Simulation summary

Ba2LuO6W (I4/mmm) by PBEsol => average volume per atom 14.2 A^3/atom